{"compound": "gas-phase oxidative addition Ru(chd)(CO)2 + Si2H6 → Ru(SiH3)2(chd)(CO)2", "system": "chd: 1,3-cyclohexadiene", "method": "collision theory for hard spheres 5 Å across", "remark": "not checked against measurements; no saddle was found, and the real rate may be far lower; may be far slower at low pressure", "log10 of an upper bound on the rate constant in cm³ molecule⁻¹ s⁻¹ (100 °C, high-pressure limit)": -9.5, "log10 of an upper bound on the rate constant in cm³ molecule⁻¹ s⁻¹ (200 °C, high-pressure limit)": -9.5, "log10 of an upper bound on the rate constant in cm³ molecule⁻¹ s⁻¹ (300 °C, high-pressure limit)": -9.4, "log10 of an upper bound on the rate constant in cm³ molecule⁻¹ s⁻¹ (400 °C, high-pressure limit)": -9.4}